DFT results

formula & system & method & remark & stretching force constant between B and Si (the nearest Si) [eV/Å²] & stretching force constant between B and Si (the 2nd to 3rd nearest Si) [eV/Å²] & stretching force constant between B and Si (the 4th nearest Si) [eV/Å²] \\
\hline
4H-SiC & B_C, 4H, site C_k, charge 0, 2S = 1 & HSE & rough, as its electronic state depends on the k-points; the force constants are rough & 14.2 & 9.1 & 8.1 \\